Compound & Symmetry & Functional & E$_{form}$ [eV atom⁻¹] \\
\hline
Mg$_5$TeO$_6$(TeO$_3$)$_2$ & P1 & r2SCAN+rVV10 & -2.13 \\
Li$_2$PtS$_3$ & C2/m & DFT (r2SCAN) & -0.93 \\